First-principles data

Calculations on a Xe atom (in FXe; bonded to F, and to O of the surface) of reacted XeF2 (split into FXe (on O) and F (on Si)) on SiO2 (amorphous, 4.1 surface OH per nm²) (coverage 0.69 per nm²) with r2SCAN on r2SCAN+rVV10 geometries (remark: one small patch, and a learned potential made the glass; the surface is metastable, as it has a lower form; other products may be lower; less sure, as electrons probably drifted into a level that the hole pulls down) yield a Bader charge of Xe (with the core hole, counting its charge) of 1.51 e and an adsorbate's gain of Bader electrons with the core hole (which overstates the charge transfer) of 0.43.
Calculations on Al at the Σ11 (113)[1-10] symmetric tilt grain boundary in fcc Cu (substituting for Cu, 3.14 solute atoms per nm²) with LAK + Landauer transport (remark: the same calculation in r2SCAN missed its lab check on pure metals' clean boundaries; may not be converged) yield a specific resistance added to the clean boundary's of 0.0634 fΩ m², a specific resistance of 0.130 fΩ m², a mean electron reflection probability of 12.9 % and a Landauer conductance per area of 0.9862 ×10¹⁵ S/m².
Calculations on the gas-phase dissociation SnH2(NMe2)⁺ → SnH(NMe2)⁺ + H with ωB97M-V//ωB97X-D3(BJ) (remark: not checked against measurements) yield a dissociation energy at 0 K of 2.57 eV.
Calculations on a substrate-free ZrO2 film with a thickness of 12 cation layers, cut parallel to the (100) plane of the polar Pca21 crystal (polar axis c, bare) with r2SCAN+rVV10 (remark: not checked against measurements) yield a mean bond length in cation layer 1 (counted from the surface, mean of both faces) of 2.058 Å, a mean bond length in cation layer 2 (counted from the surface, mean of both faces) of 2.123 Å, a mean bond length in cation layer 3 (counted from the surface, mean of both faces) of 2.140 Å, a mean bond length in cation layer 4 (counted from the surface, mean of both faces) of 2.144 Å, a mean bond length in cation layer 5 (counted from the surface, mean of both faces) of 2.146 Å and a mean bond length in cation layer 6 (counted from the surface, mean of both faces) of 2.147 Å.
Calculations on the appearance of H⁺ from gaseous SiHBrI2 under electron impact (co-products: SiBrI2 + 2 e⁻) with PBE0-D3(BJ)//ωB97X-D3(BJ) (remark: not checked against measurements) yield a thermochemical threshold energy at 0 K of 17.02 eV.
With HSE06 on r2SCAN+rVV10 geometries, we obtain for h-BN-like GaN with 16.7% La substitution on the cation sublattice, layers constrained to be planar (clamped to the wurtzite phase's (0001) plane at 0% biaxial strain, one quasi-random Ga40La8N48 cell) (remark: this method missed its lab check) a calculated band gap (counting any defect levels) of 2.18 eV.
Calculations on gaseous ClO⁺ (triplet, cation of: chlorine monoxide) with PBE0-D3(BJ)//ωB97X-D3(BJ) (remark: the singlet is spin-contaminated, so the true gap is probably about twice this) yield an electronic energy of the singlet relative to the triplet of 0.39 eV.
Calculations on tetragonal (P42/nmc) ZrO2 with Er on 6.25% of the cation sites and compensating vacancies on 1.56% of the O sites (stress-free, one quasi-random Zr30Er2O63 cell) with r2SCAN+rVV10 (remark: this method missed its lab check) yield a mean static permittivity (at fixed strain) of 40.9, a lowest principal static permittivity (at fixed strain) of 20.7, a middle principal static permittivity (at fixed strain) of 50.5 and a highest principal static permittivity (at fixed strain) of 51.4.
With DFT (r2SCAN), we obtain for oxygen vacancy (V_O) close to the interface between amorphous Al2O3 and amorphous In3GaZn2O8 (2.1 Å into the amorphous Al2O3 from interface 2, total charge 0, reaction: the O vacancy + H2 → 2 H on its cations) (remark: one path at one site in one model; may include a change elsewhere in the stack; only H's modes are counted; not checked against measurements) a zero-point correction to the forward barrier (with hydrogen) of -0.136 eV, a zero-point correction to the forward barrier (with deuterium) of -0.096 eV, a zero-point correction to the reverse barrier (with hydrogen) of -0.160 eV, a zero-point correction to the reverse barrier (with deuterium) of -0.113 eV, a zero-point correction to the reaction energy (with hydrogen) of 0.024 eV and a zero-point correction to the reaction energy (with deuterium) of 0.017 eV.
With PW6B95-D3(BJ)//ωB97X-D3(BJ), we obtain for the gas-phase reaction H2O + SiH(OSiH3)3 → H2 + Si(OH)(OSiH3)3 (second reactant: a molecular model of a hydride; surface modeled: silica) (remark: not checked against measurements) an activation enthalpy at 298 K (from separated reactants, singlet path) of 134.4 kJ/mol.
Calculations on the gas-phase reaction RuCl3 → RuCl2 + Cl with PBE0-D3(BJ) yield a Ru-Cl distance to the leaving ligand in the reactant of 2.204 Å, a total Wiberg-Mayer bond order to the leaving ligand of 0.86, a relaxed force constant of the bond that breaks of 256 N/m, a Bader charge on the leaving ligand in the reactant of -0.43 e and an electronic dissociation energy to unrelaxed fragments of 328 kJ/mol.
With transition-state theory on HSE06-D3(BJ)//r2SCAN+rVV10, we obtain for the reaction O-H* + HfCl4 → O-HfCl3* + HCl at a full inhibitor layer of aniline (bound by aniline + OH* → C6H6N* + H2O; 3.6 per nm²) on OH-terminated wz-CoO(0001), 5.7 bridge-bonded OH per nm², a model for cobalt's native oxide (1.40 nm² cell, gas at 10 Pa) (remark: not checked against measurements; a higher saddle may lie on the way; from a constrained structure, not a true saddle; the rate leaves out the wait in a deeper state, so may be far too fast; with estimated vibrations) a Arrhenius activation energy of the reaction from the adsorbed state (250 °C) of 0.93 eV, a log10 of the rate constant of the reaction from the adsorbed state in s⁻¹ (250 °C) of 4.1 and a log10 of the reaction probability per collision (250 °C) of 0.0.
With r2SCAN-D4//ωB97X-D3(BJ), we obtain for gas-phase negative ion formation via e⁻ + CH3CF2CH3 → CH3CFCH3⁻ + F (parent molecule: 2,2-difluoropropane) (remark: not checked against measurements) a thermochemical threshold energy at 0 K of 5.06 eV.
With transition-state theory on r2SCAN+rVV10, we obtain for the reaction O-H* + MoO2Cl2 → O-MoO2Cl* + HCl at a full inhibitor layer of acetylacetone (enol) (bound by Hacac + OH* → C5H7O2* + H2O; 3.3 per nm²), less one molecule per cell, on a-HfO2 with an OH site density of 6.7 sites/nm² (1.19 nm² cell, gas at 10 Pa) (remark: not checked against measurements; from a constrained structure, not a true saddle; one patch of a glass that a learned potential made; the products lie above the transition state; with estimated vibrations) a log10 of the net rate per site in s⁻¹, ignoring competing reactions (250 °C) of 4.2, a log10 of the net rate per site in s⁻¹, ignoring competing reactions (400 °C) of 4.1 and a log10 of the net rate per site in s⁻¹, ignoring competing reactions (550 °C) of 3.8.
Calculations on SiH3SiH2 on the Si-terminated tetragonal MoSi2(112) surface at an initial Mo coverage of 19.4 atoms/nm² (1.24 nm² cell) with rev-vdW-DF2 (remark: a pose with a barely broken bond is lower; an adsorbed state may be short-lived) yield a net Bader charge on the adsorbate of -0.89 e, a work function change on adsorption of 0.37 eV and a highest harmonic wavenumber of the adsorbate of 2087 cm-1.
Calculations on a Si atom (bonded to 4 Si at 2.33 to 2.34 Å; 2.6 Å from the defect's centre; 8.9 Å into the Si from the interface) at interstitial H (charge -1; 9.0 Å into the Si from the interface) in a stack of SiO2 on Si(001) under 1.5% biaxial compression with PBEsol ΔSCF on HSE06 geometries (remark: atoms' shifts narrowly missed their lab check; one small model of the interface; the frozen core made Si's shifts 12% too large in test molecules) yield a core-level Si 2p binding-energy shift (relative to the mean line inside the Si without the defect) of -0.48 eV, an initial-state part of the Si 2p shift (relative to the mean line inside the Si without the defect) of -0.44 eV and a final-state (screening) part of the Si 2p shift (relative to the mean line inside the Si without the defect) of -0.04 eV.
Calculations on the reaction of H3PO4 with YCl2(H2O)–OY(OH)2(H2O) (model compound for Y2O3) that cleaves the Y–O linkage in aqueous solution (3 further explicit waters, etchant at 1 mol/L, a path on which the metal first binds the new group) with r2SCAN-D4/SMD//B3LYP-D4 (remark: this method missed its lab check; includes the metal's uptake of water; the metal may hold too few waters; forms with a further bridge, which can be much lower, were left out) yield a Gibbs energy of the reactant complex relative to the separated reactants (25 °C) of -134.7 kJ/mol, a Gibbs energy of the first transition state relative to the separated reactants (Y-O forms, 25 °C) of -126.9 kJ/mol, a Gibbs energy of the first intermediate relative to the separated reactants (with the bond whole and a new group other than water on the metal, 25 °C) of -181.3 kJ/mol, a Gibbs energy of the second transition state relative to the separated reactants (H transfer, 25 °C) of -146.0 kJ/mol, a Gibbs energy of the second intermediate relative to the separated reactants (with the bond whole and a new group other than water on the metal, 25 °C) of -146.4 kJ/mol and a Gibbs energy of the third transition state relative to the separated reactants (Y-O breaks, 25 °C) of -137.8 kJ/mol.
Calculations on cleavage of free MoCl2(CO)3⁺ into MoCl(CO)3 and Cl with the charge retained on the Cl fragment with ωB97M-V//ωB97X-D3(BJ) (remark: not checked against measurements) yield a dissociation energy at 0 K of 8.04 eV.
Calculations on H2 adsorbed on a-TiO2 substrate with 4.1 OH per nm² after the Ru(PhEt)(Et-chd) precursor has reacted with a surface O-H group to give bound O-Ru(PhEt)(Et-chd·H) (1.46 nm² cell) with optB88-vdW//r2SCAN+rVV10 (remark: not checked against measurements; one patch of a glass that a learned potential made; the precursor's own reaction is doubtful) yield a molecular adsorption energy (negative if bound) of -0.13 eV.
With harmonic transition-state theory on rev-vdW-DF2, we obtain for the reaction RuCl2(CO)2* → RuCl2(CO)* + CO* on Ru/Si-terminated CsCl-type RuSi(110) (remark: this method missed its lab check on barriers; further bonds break past the saddle) a log10 of the forward rate constant in s⁻¹ (200 °C) of 5.3, a log10 of the forward rate constant in s⁻¹ (300 °C) of 6.6, a log10 of the forward rate constant in s⁻¹ (400 °C) of 7.6 and a log10 of the backward rate constant in s⁻¹ (300 °C, per site at unit coverages) of 6.1.
Calculations on NH3* + F* → NH2* + HF* on Mo(110) (7.1 F/nm² precoverage) (1.12 nm² cell) with optB88-vdW//rev-vdW-DF2 (remark: not checked against measurements; the layer rearranges into a higher form than its reference, and a lower one may exist; an adsorbed state may be short-lived) yield a reaction energy (each species adsorbed separately) of 0.84 eV.
Calculations on the gas-phase reaction Hf(CH3)2Cp2 + B(OH)(OSiH3)2 → Hf(OB(OSiH3)2)(CH3)2Cp + CpH (second reactant: a molecular model of boron's hydroxyl; surface modeled: silica) with ωB97M-V//ωB97X-D3(BJ) yield a Eckart tunneling factor at the highest transition state (100 °C) of 3.2, a Eckart tunneling factor at the highest transition state (200 °C) of 2, a Eckart tunneling factor at the highest transition state (300 °C) of 1.6 and a Eckart tunneling factor at the highest transition state (400 °C) of 1.4.
Calculations on gaseous Rh(OMe)⁺ (doublet, rearranged, cation of: methoxorhodium) with ωB97X-D3(BJ) yield a Hirshfeld charge on the Rh atom of 0.69 e and a Hirshfeld spin population on the Rh atom of 1.00.
With HSE06 on r2SCAN+rVV10 geometries, we obtain for antipolar orthorhombic (Pbca) Hf0.5Zr0.5O2 doped with 12.5 cat.% Sb, charge-compensated by oxygen vacancies on 3.12% of the O sites (stress-free, one quasi-random Hf14Zr14Sb4O62 cell) (remark: not checked against measurements) a calculated band gap (counting any defect levels) of 3.22 eV.